Computed values

HSE06 run on scheelite SrWO4 (I41/a), -1.2% biaxial strain in the (110) plane finished: calculated smallest direct gap = 6.043 eV, energy relative to the unstrained cell = 2.058 meV/atom, mean in-plane stress, positive in tension = -1.535 GPa
PBEsol run on LiTaPt₂ (P4/mmm) finished: bulk modulus = 149 GPa
r²SCAN+D3(BJ) run on AsSb (C2/m) finished: lattice constant a = 7.682 Å, lattice constant b = 4.045 Å, lattice constant c = 7.008 Å, density = 6.287 g/cm³, mean distance to the nearest neighbour = 2.621 Å, β of the conventional cell = 107.4 ° [experiment: AsSb (hexagonal, R-3m): density 6 g/cm³ (298 K)]
HSE06 run on Sc3GaSe3S3 (R3) finished: calculated smallest direct gap = 2.310 eV
WC run on YHfFe₂CGe₂ (Cm) finished: density of states within about 0.2 eV of the Fermi level = 0.512 states/eV per atom
WC run on CrWN2 (Pmm2), +1.6% biaxial strain in the (001) plane finished: calculated band gap = 0.00 eV
MGGAC run on BaVMnP₂ (I4̄m2) (remark: doubtful) finished: density of states within about 0.2 eV of the Fermi level = 0.292 states/eV per atom, spin polarisation near the Fermi level = -60.94 %, largest spin moment on one atom = 3.492 μB
HISS run on FeCuSi (Cmcm), 16 GPa finished: calculated band gap = 0.00 eV